DFT results

Within PBEsol, ordered Ge-for-Al substitution (1 per 8 Al sites) in AlN (P6<sub>3</sub>mc) (B4 parent lattice, cell formula Al<sub>7</sub>GeN<sub>8</sub>, cell symmetry P3m1, total charge 0) is found to have a mean a-axis lattice parameter in terms of the host cell of 3.138 Å and a c<sub>avg</sub> (host-cell basis) of 5.071 Å.
Within PBEsol, ordered As-for-Si substitution (1 per 16 Si sites) in Si (Fd-3m) (Si<sub>15</sub>As (F-43m), uncharged cell) is found to have a mean a-axis lattice parameter in terms of the host cell of 5.439 Å.
An ordered alloy with In on 1 of 6 Ga sites in GaN (P63mc) (wurtzite structure, neutral Ga5InN6 cell of symmetry P31m) was studied in r²SCAN, where its mean a-axis lattice parameter in terms of the host cell equals 3.248 Å, its c<sub>avg</sub> (host-cell basis) equals 5.271 Å and its volume change per In atom relative to the pure host equals 7.4 Å3.
An ordered alloy with Al on 1 of 4 Ga sites in GaAs (F-43m) (neutral Ga3AlAs4 cell of symmetry P-43m) was studied in RPBE, where its mean a-axis lattice parameter in terms of the host cell equals 5.795 Å.